crystal; symmetry; system; functional; remark; result
NbLi₇O₆; R3, rhombohedral; biaxially strained by +2% in the (112̄0) plane, cell otherwise fixed; DFT-r2SCAN; -; calculated Eg 4.21 eV
NiAu₅Sb; P4/mmm, tetragonal; -; DFT-HSE06; -; calculated Eg 0.00 eV
Zn2Hg2SSe3; P3m1; -; DFT-PBEsol; -; "elastic stiffness coefficient c44 17.18 GPa; polycrystalline Poisson's ratio ν (Hill average) 0.350; polycrystalline P-wave velocity 3.551 km/s; transverse acoustic velocity vT in polycrystalline form 1.705 km/s; θD^el 195.9 K"
C₁₀H₆Cl₆N₂O₂; P1̄, triclinic; -; r2SCAN+D3(BJ); -; electron effective mass m* 1.35 m_0
SnGeO₃; Cmcm, orthorhombic; -; TM; -; formation energy per atom -1.51 eV per atom
CoZn₂Y₂; Immm, orthorhombic; at 15 GPa; DFT-r2SCAN; -; density of electronic states g(E) within roughly 0.2 eV on either side of the Fermi level 0.545 states/eV per atom
In₂Se (indium(I) selenide); P3̄m1, trigonal; -; WC; -; V/N 27.2 A^3/atom
Sn5C3Ge2; P3m1; +2.25% shear strain between [1-100] and [11-20]; WC; doubtful; density of electronic states g(E) within roughly 0.2 eV on either side of the Fermi level 0.176 states/eV per atom